Task: estimate the RPBE ΔSCF on r²SCAN+rVV10 geometries result for a surface Nb atom (bonded to 10 Nb, and to Mo and 2 Cl of the adsorbate; level with the adsorbate-free surface's top heavy atom; one of 4 alike) beside the adsorbed product of the step MoCl5 → MoCl4* + Cl* on pristine Nb(110) (coverage 0.81 per nm²) (remark: its lab check passed, but had no case like this; the product may have lower forms).
Answer: Nb 3d5/2 binding energy (referenced to the Fermi level, calibrated to one measured line) 202.75 eV and Nb 3d5/2 relative binding energy (substrate line set to zero) 0.48 eV